First-principles data

Q: What does HISS give for V_O near the interfaces of SiO2 on the two polar faces of 4H-SiC (2.6 Å into the amorphous SiO2 from interface 1, the Si face, (0001), of 4H-SiC against SiO2, at a site bonded to 2 Si, Fermi level at the VBM of 4H-SiC, against O2 molecules) (remark: one site in one model; not converged with the cell's size; not checked against measurements)?
A: The E_form(q = +2) is 3.86 eV.

Q: What does HSE06 on r2SCAN+rVV10 geometries give for layered hexagonal (held flat) AlN with Zn on 8.33% of the cation sites and Si on 8.33% of the cation sites (clamped to the wurtzite phase's (0001) plane at -2% biaxial strain, one quasi-random Al40Zn4Si4N48 cell) (remark: this method missed its lab check)?
A: The calculated band-gap energy (counting any defect levels) is 4.49 eV.

Task: estimate the DD-PBE0 on r2SCAN+rVV10 geometries result for rutile TiO2 with 4 interstitial H and 1 Ti vacancy in 16 formula units (lowest in energy of the arrangements tried, relaxed to σ_ij = 0, C2/m space group) (remark: not checked against measurements).
Answer: calculated band-gap energy 3.27 eV

Q: What does r2SCAN molecular dynamics give for the recoil ejection of TiO from the surface of initially bare TiN(100), then modified (N replaced by O: 1.4 per nm²) (kick along the outward normal to the group TiO as a whole with ligands that it shared with its neighbours, which has 4 Ti-N and 4 O-Ti bonds to the surface and whose Ti lies 0.20 Å below the highest atom, 0.71 nm² cell at 0 K, one trajectory after a recoil of 11.17 eV)?
A: The instantaneous restoring force experienced by the TiO moiety at time 109.96 fs is 0.69 eV/Å and the instantaneous restoring force experienced by the TiO moiety at time 139.62 fs is 0.26 eV/Å.

Task: estimate the DFT (r2SCAN) result for a Zn atom (bonded to 4 O; to 5 O without the defect; 2.26 Å from the defect) at an O vacancy holding one H (charge +1; as H on metal; the missing O was bonded to 1 Ga and 3 Zn; nearest metals Ga at 1.7 Å, Zn at 2.1 Å, Zn at 2.1 Å, Zn at 2.3 Å and Ga at 3.0 Å) in amorphous In-Ga-Zn oxide (In:Ga:Zn = 1:3:2) (remark: not checked against measurements; a learned potential made the glass; without the cell's charged background, about 0.2 eV higher per unit of positive charge; with the core hole its sign may differ).
Answer: initial-state Zn 1s core-level binding energy shift relative to the Zn average in the defect-free film 0.67 eV and initial-state Zn 1s core-level binding energy shift relative to the same atom in the defect-free structure 0.83 eV

Task: estimate the DFT (PBEsol) result for the Σ11 (332)[1-10] symmetric tilt grain boundary in diamond-cubic C (remark: not checked against measurements; the work of separation may be too high; may not be converged).
Answer: work of separation of the interface 7.45 J m-2

Task: estimate the PBEsol ΔSCF on r2SCAN+rVV10 geometries result for a surface Mo atom (bonded to 10 Mo, and to 2 C of the adsorbate; 0.1 Å above the adsorbate-free surface's top heavy atom) beside reacted tricarbonyl(2,3-dimethylbutadiene)ruthenium (split into C8H10O2Ru (on Mo) and CO (on Mo)) on pristine molybdenum (110) substrate (surface coverage 0.89 nm⁻²) (remark: its lab check passed, but had no case like this; other products may be lower).
Answer: Mo 3d5/2 BE (vs. E_F, one-point calibration to experiment) 227.64 eV and Mo 3d5/2 core-level shift with respect to the substrate line -0.26 eV

Task: estimate the DFT (LDA) result for Be-doped wurtzite Zn0.67Mg0.33O with Be on 8.33% of cation sites (0 GPa, Zn28Mg16Be4O48 quasirandom supercell, single configuration, one polar domain) (remark: not checked against measurements).
Answer: stress-form piezoelectric constant (e33) 1.47 C m⁻², stress-form piezoelectric constant (e31) -0.66 C m⁻², stress-form piezoelectric constant (e15) -0.47 C m⁻² and clamped-film piezoelectric coefficient e31,f -1.46 C m⁻²

Q: What does r2SCAN+rVV10 give for an amorphous HfO2 surface with an initial OH density of 6.7 nm⁻², after uptake of 6.7 HCl nm⁻² (surface area of 1.20 nm² per cell) (remark: a rebuilt layer, which a real surface needn't reach; from a provisional projection; one patch of a glass that a learned potential made)?
A: The average ICOHP of the intact Hf–O back bonds before surface modification (lifted surface Hf bonded to 3 added Cl) is -5.47 eV and the mean ICOHP of unbroken Hf–O backbonds after surface modification (lifted surface Hf bound to 3 added Cl) is -4.87 eV.

Q: What does r2SCAN on HSE06 geometries give for a nitrogen-on-aluminum antisite defect in wurtzite aluminium nitride (P63mc) (charge -3, spin 1/2, about C1 symmetry, nucleus: N with 4 Al at 1.80 to 2.10 Å, 2.83 Å from the atom with the most spin) (remark: in a test radical the isotropic part was over 25% off the all-electron value)?
A: The ¹⁴N isotropic hyperfine coupling constant is 4.85 MHz and the axial part b of the ¹⁴N hyperfine interaction (A∥ = a_iso + 2b) is 1.22 MHz.

Q: What does rev-vdW-DF2 give for the reaction Al(N(CH3)2)3* + IrF6* → Al(N(CH3)2)3F* + IrF5* on Al/Ir-terminated IrAl(110) (remark: this method puts whole depositions too far uphill; the surface itself rearranges)?
A: The reaction energy for separately adsorbed reactants and products is -2.55 eV.

Q: What does DFT (PBEsol) give for barium-doped HfO2, monoclinic P21/c polymorph, 3.12% cation-site substitution, 1.56% of O sites vacant as compensation (-3% biaxial strain relative to the polar phase's (001) plane, lowest-energy orientation for this phase, one Hf31BaO63 SQS cell) (remark: not checked against measurements)?
A: The energy referenced to the polar Pca21 film is -35.4 meV per formula unit.

Task: estimate the hybrid DFT (HSE06) result for an O vacancy (charge +1; the missing O was bonded to 1 In and 2 Ga; nearest metals Ga at 1.6 Å, Ga at 2.0 Å, In at 2.5 Å, Zn at 3.4 Å and Zn at 3.5 Å) in amorphous 2:1:2 indium-gallium-zinc oxide (remark: not checked against measurements; a learned potential made the glass; the structure isn't a minimum in HSE06; it may ionize in a larger cell).
Answer: E_q − ½(E_(q−1) + E_(q+1)) (> 0: charge state q never stable) 0.78 eV

Q: What does r2SCAN on r2SCAN+rVV10 geometries give for intact adsorbed GaCl3 on non-crystalline SiO2 carrying 4.1 OH per nm² of surface (surface coverage 0.69 nm⁻²) (remark: one small patch, and a learned potential made the glass; the surface is metastable, as it has a lower form)?
A: The vacuum level (VL) shift due to the adsorbate, referenced to the adsorbate-free surface is 0.67 eV.

Q: What does r2SCAN ΔSCF give for amorphous 3:1:2 indium-gallium-zinc oxide (non-defective cell, melt-quench realization 4) (remark: such values missed their lab check; a learned potential made the glass)?
A: The change in the average core-level separation E_b(O 1s) − E_b(In 3d) compared with the In2O3 crystal is 0.05 eV, the Δ(ΔBE) vs. crystalline β-Ga2O3 (mean O 1s BE minus mean Ga 2p BE) is -0.30 eV and the change in the average core-level separation E_b(O 1s) − E_b(Zn 2p) compared with the ZnO crystal is -0.43 eV.

Task: estimate the LAK + Landauer transport result for the asymmetric tilt boundary between (0 1 -1) and (-4 5 -1) planes of two fcc Rh grains rotated by 49.1° about [111] (remark: the same calculation in r2SCAN missed its lab check; a form of nearly equal energy has another resistance).
Answer: RA product 0.398 fΩ m², mean reflection coefficient for electrons arriving from the (0 1 -1) grain 47.9 %, mean reflection coefficient for electrons arriving from the (-4 5 -1) grain 48.6 % and Landauer conductance per unit cross-sectional area 1.211 ×10¹⁵ S/m²